GGA-PBEsol gives cubic F6 K1 Re1 (#225) a spin polarisation near the Fermi level of 100 %, a shear modulus (Hill average) of 5.34 GPa, a Young's modulus (Hill average) of 14.46 GPa, an elastic constant C11 of 42.72 GPa, an elastic constant C12 of 3.35 GPa and an elastic constant C44 of 1.28 GPa.